KAg3HfTe4 (P-43m)
functional: LDA
electron effective mass m*: 0.42 m₀